cubic SrCl₂ (+0.75% [110]/[001] shear strain) was studied in MACE-MPA-0+D3(BJ) (machine-learned potential), where its energy relative to the unstrained structure equals 0.050 meV/atom and its σ_shear equals 0.075 GPa.
RuTaO4 (Cmmm) was studied in SevenNet-l3i5 (machine-learned potential), where its B_0 equals 251 GPa.